Computed values

Calculations on (dimethylamino)dimethyl(3,3,3-trifluoropropyl)silane adsorbed on a-Al2O3 with an OH site density of 7.2 sites/nm² (A = 1.11 nm², P = 10 Pa) with transition-state theory on rev-vdW-DF2//r2SCAN+rVV10 (remark: not checked against measurements; one patch of a glass that a learned potential made; the slab has a lower form) yield a log10 θeq of the intact molecule at 250 °C, neglecting reactions of -6.5.
Calculations on HfCl4 adsorbed on hydroxylated monoclinic HfO2(-111), with 2.3 terminal OH and 2.3 bridging OH per nm² (1.31 nm² cell, gas at 10 Pa) with transition-state theory on HSE06-D3(BJ)//r2SCAN+rVV10 (remark: not checked against measurements) yield a log10 θeq of the intact molecule at 250 °C, neglecting reactions of 0.0.
With transition-state theory on rev-vdW-DF2//r2SCAN+rVV10, we obtain for trimethylaluminium adsorbed on a full inhibitor layer of butanethiol (bound by BuSH → C4H9S* + ½ H2; 5.7 per nm²) on clean (0001) surface of ruthenium (A = 1.57 nm², P = 10 Pa) (remark: not checked against measurements; with estimated vibrations) a log10 θeq of the intact molecule at 250 °C, neglecting reactions of -9.1.
With transition-state theory on ωB97M-V//r2SCAN+rVV10, we obtain for HfI4 adsorbed on a full inhibitor layer of trimethoxy(propyl)silane (bound by Si(nPr)(OMe)3 + H* → SiC5H13O2* + CH4O; 2.8 per nm²), less one molecule per cell, on amorphous SiO2 with 4.1 OH per nm² (1.45 nm² cell, gas at 10 Pa) (remark: not checked against measurements; one patch of a glass that a learned potential made; the slab has a lower form; with estimated vibrations) a log10 θeq of the intact molecule at 250 °C, neglecting reactions of 0.0.
With transition-state theory on rev-vdW-DF2//r2SCAN+rVV10, we obtain for MoCl5 adsorbed on a full inhibitor layer of octylphosphonic acid (bound by OctPO3H2 + NH2* → PC8H18O3* + NH3; 4.3 per nm²) on a-Si3N4 with 4.3 NH2/nm² and 4.3 NH/nm² (A = 1.16 nm², P = 10 Pa) (remark: not checked against measurements; one patch of a glass that a learned potential made; the slab has a lower form; with estimated vibrations) a log10 θeq of the intact molecule at 400 °C, neglecting reactions of -10.2.
Calculations on (cyclopentadienyl)tris(dimethylamido)hafnium adsorbed on a full inhibitor layer of HCOOH (bound by HCOOH → CHO2* + ½ H2; 7.4 per nm²) on clean (110) surface of tungsten (A = 1.48 nm², P = 10 Pa) with transition-state theory on r2SCAN+rVV10 (remark: not checked against measurements; with estimated vibrations) yield a log10 θeq of the intact molecule at 250 °C, neglecting reactions of -10.2.
Calculations on bis(ethylcyclopentadienyl)ruthenium adsorbed on a full inhibitor layer of butanethiol (bound by BuSH → C4H9S* + ½ H2; 5.9 per nm²), less one molecule per cell, on clean (110) surface of molybdenum (A = 1.54 nm², P = 10 Pa) with transition-state theory on r2SCAN+rVV10 (remark: not checked against measurements; with estimated vibrations) yield a log10 θeq of the intact molecule at 250 °C, neglecting reactions of -8.6.
Calculations on MoO2Cl2 adsorbed on a full inhibitor layer of ethanol (bound by EtOH → C2H5O* + ½ H2; 6.7 per nm²) on TiN(100) (clean surface) (A = 1.78 nm², P = 10 Pa) with transition-state theory on r2SCAN+rVV10 (remark: not checked against measurements; its electronic state is in doubt; the adsorbed precursor is ionized, so this holds only at about one per cell; with estimated vibrations) yield a log10 θeq of the intact molecule at 400 °C, neglecting reactions of -8.3.